First-principles data

TM predicts that calcite-type gallium orthoborate (R3̄c) has a ΔE_f of -2.21 eV per atom.